With DFT-PBEsol, we obtain for BaAgSi (space group P63/mmc, hexagonal) (remark: without LO-TO splitting) a maximum zone-center phonon frequency (no LO-TO splitting) of 261 cm-1.
Calculations on Ti4IrAg (space group P4/mmm, tetragonal) with DFT-HSE06 yield an average volume per atom of 16.3 Å3/atom.
Calculations on alpha-Mg2C3 with rMS-RPBEl yield an average volume per atom of 12.9 Å3/atom.
Calculations on In4Ga2N3As3 (space group P3m1, trigonal) with DFT-PBEsol (remark: without LO-TO splitting) yield a maximum zone-center phonon frequency (no LO-TO splitting) of 573 cm-1.
With evGW@r2SCAN, we obtain for wolframite-type ScTaO4 (-3% [010] uniaxial strain, lateral dimensions fixed) a calculated lowest direct bandgap of 6.906 eV.
With DFT-HSE06, we obtain for Rb2NaInBr4 (space group P2/m, monoclinic) a calculated electronic band gap of 3.64 eV.
With DFT-r2SCAN, we obtain for RbMgSbI6 (space group P312, trigonal) an average volume per atom of 46.3 Å3/atom.
Calculations on YNiSiN (space group P4/nmm, tetragonal) (lattice fixed to that of LaNiSiN) with TPSS yield a DOS near EF (about ±0.2 eV) of 0.439 states/eV per atom.